Simulation summary

* vacant O site in amorphous InGaZnO₄, 168-atom supercell, sample 5: HSE06 (relaxed in HSE06) (remark: a learned potential made the glass; not checked against measurements; corrected for the glass's own relaxation) migration energy for long-range transport measured from the global-minimum site, charge state +2 1.23 eV